Simulation summary

crystal, symmetry, system, functional, remark, result
HfO2, Pca21, "W on Hf's site, charge -3, spin 1/2, about C1 symmetry, nucleus: O with 1 W at 2.03 Å and 3 Hf at 2.04 to 2.86 Å, 2.03 Å from the atom with the most spin", HSE, the electron may be partly the host's own, isotropic ¹⁷O HFCC 1.18 MHz; ¹⁷O dipolar hyperfine coupling T (A∥ = a_iso + 2T) -6.83 MHz; spin-up minus spin-down electron count in the atom's Voronoi cell 0.054 electrons; p contribution to the site's PAW-sphere spin magnetisation 0.018 electrons
monoclinic zirconium oxide, "P21/c, monoclinic", "manganese substituting for zirconium (Mn_Zr), charge -1, spin 2, about C1 symmetry, nucleus: O with 1 Mn at 1.89 Å and 2 Zr at 2.06 to 2.15 Å, 1.89 Å from the atom with the most spin", r2SCAN on HSE06 geometries, in a test radical the isotropic part was over 25% off the all-electron value, isotropic ¹⁷O HFCC -0.30 MHz; ¹⁷O dipolar hyperfine coupling T (A∥ = a_iso + 2T) 2.16 MHz
α-aluminium oxide, -, "rhodium substituting for aluminum (Rh_Al), charge -1, spin 1/2, about C1 symmetry, nucleus: O with 3 Al at 1.81 to 1.94 Å and 1 Rh at 2.03 Å, 2.03 Å from the atom with the most spin, mean of 2 alike", DD-PBE0 on HSE06 geometries, -, isotropic ¹⁷O HFCC -9.96 MHz; ¹⁷O dipolar hyperfine coupling T (A∥ = a_iso + 2T) -2.09 MHz; quadrupolar coupling constant χ of oxygen-17 2.71 MHz; spin-up minus spin-down electron count in the atom's Voronoi cell 0.008 electrons